Simulation summary

r²SCAN gives orthorhombic Bi2Sr2O7 (Imma) ((010) biaxial strain, ε = -1%) a volume of 15 Å³ per atom.

PET-MAD-S 1.6 (machine-learned potential) gives Zn2TeSe (P-4m2) a volume of 26 Å³ per atom.

r²SCAN predicts that cubic MgCa3 (Pm-3m) has a volume of 37 Å³ per atom.

r²SCAN predicts that monoclinic Sn6S2SeTe3 (C2/m) has a volume of 29 Å³ per atom.

PBEsol gives monoclinic ordered Rb0.75K0.25I2 (Cm) a volume of 48 Å³ per atom.

MACE-MPA-0 (machine-learned potential) gives cubic Mo7Ti (Im-3m) a volume of 16 Å³ per atom.

PBEsol predicts that tetragonal Cd2SiGeN4 (I-4) has a volume of 12 Å³ per atom.

r²SCAN gives Ag2CuAl3 (Pm) a volume of 15 Å³ per atom.